First-principles data

According to optB88-vdW+SOC, RuLiF6 [P312, trigonal] (under biaxial strain of +2.4% in the (0001) plane) has a magnetic moment of 0.37 μB/atom.